First-principles data

r2SCAN gives a neutral Mn vacancy in HfMnPd6 in P4/mmm (32-atom cell, from the pure elements) an energy of formation of 2.68 eV.
r2SCAN gives the point defect N(C)^× in cubic HfZr3CN3 in Pm-3m, No. 221 (32-atom supercell, elemental reference states) an energy of formation of -1.57 eV.
r2SCAN gives tetragonal LaSc5Al4 in P4/mmm, No. 123 a density of states within about 0.2 eV of the Fermi energy of 0.530 states/eV per atom.
HSE06 gives the point defect V(Ge)^× in orthorhombic YSc2PtGa3Ge2 in Amm2, No. 38 (36-atom supercell, elemental reference states) (remark: doubtful: it includes the strain energy of another functional's geometry) an energy of formation of 1.25 eV.
HSE06 gives the (110) surface plane of tetragonal Sr4PbS5 in I4/m, No. 87 (6.7 Å thick film) a ⟨dNN⟩ of 2.874 Å, a distance between the top and bottom atomic planes of the slab of 5.340 Å and a minimum distance between any two atoms of 2.823 Å.
HISS gives the (11-20) surface plane of rhombohedral BeZn3Se4 in R3m, No. 160 (5.8 Å thick film) (remark: doubtful: it includes the strain energy of another functional's geometry) a γ_surf of 0.43 J m-2.
PBEsol gives the (010) surface plane of orthorhombic LaYNiCu in Amm2, No. 38 (3.8 Å thick film) a γ_surf of 1.14 J m-2.
r2SCAN+SOC gives the (111) surface plane of cubic Hf6Zr2N in Fm-3m, No. 225 (5.1 Å thick film) a theoretical E_gap of 0.00 eV.
HSE12s predicts that the (110) surface plane of tetragonal AlN in P42/mnm, No. 136 (5.6 Å thick film) has a theoretical E_gap of 3.09 eV. When bulk AlN (phase not stated) is measured, the band gap is 6.2 eV (298 K, second group's measurement, ±0.1 eV, optical absorption).
r2SCAN+SOC gives the point defect Nb(Ta) in rhombohedral Ta2RhC in R-3m, No. 166 (1/14 substitution) a density of states within about 0.4 eV of the Fermi energy of 0.501 states/eV per atom.
PBEsol gives tetragonal Ti2Nb2MoNi in P4mm, No. 99 a transverse acoustic velocity vT in polycrystalline form of 2.211 km s⁻¹ and a θD^el of 299.2 K.
r2SCAN predicts that the point defect Te(Se) in a sheet of TaSe2 (1/24 substitution) has a mean dopant–neighbour distance over the 3 closest atoms of 2.842 Å.
PBEsol+D3(BJ) predicts that the (110) surface plane of tetragonal Ga2SiS in I-42d, No. 122 (11.7 Å thick film) (remark: doubtful: it includes the strain energy of another functional's geometry) has a γ_surf of 0.93 J m-2.
LDA gives the point defect V(In)^× (12-fold site) in tetragonal ZrIrIn5 in P4/mmm, No. 123 (28-atom supercell, elemental reference states) (remark: doubtful: it includes the strain energy of another functional's geometry) an energy of formation of 0.81 eV.
r2SCAN gives the (001) surface of LaNiGe2 in Cmcm (8.4 Å film) a γ_surf of 1.14 J m-2.
AM05 predicts that the point defect O(N) (next to 1 Ge and 3 Si) in rhombohedral SnGe2Si3N8 in R-3m, No. 166 (1/16 substitution) (remark: doubtful: it includes the strain energy of another functional's geometry) has a substitution energy E_sub of -1.49 eV.
HISS predicts that the point defect Zr(Hf) in hexagonal HfNb4C3 in P63/mmc, No. 194 (16.7% Zr-doped) has a density of states within about 0.4 eV of the Fermi energy of 0.351 states/eV per atom.
HSE06 predicts that the point defect O(N) in tetragonal RaHN in I4mm, No. 107 (1/8 substitution) has a substitution energy E_sub of -2.03 eV.
HSEsol gives a neutral Li interstitial in Sr3FeN3 in P63/m (28-atom cell) a net spin magnetization integrated over the cell of 0.028 Bohr magnetons and a maximum spin magnetic moment on a single atom of 2.580 Bohr magnetons.
PET-MAD-S 1.6+D3(BJ) (machine-learned potential) gives Sb6S4Te5 in C2/m a bulk elastic modulus of 31 GPa.
TASK gives the (001) surface plane of tetragonal HgCd2 in I4/mmm, No. 139 (13.0 Å thick film) a workfunction of 3.61 eV.
PBEsol gives a neutral C interstitial in Ge2SiC in Pm (24-atom cell) a density of states within about 0.4 eV of the Fermi energy of 0.156 states/eV per atom.
HSE06+D3 gives a 2D sheet of monoclinic AlBiSe in P21/m, No. 11 (2L) a theoretical E_gap of 1.35 eV.
LDA gives the point defect V(Ge)^× in monoclinic Mg2GaGe in P21/m, No. 11 (periodic cell with 32 atoms) a density of states within about 0.4 eV of the Fermi energy of 0.263 states/eV per atom.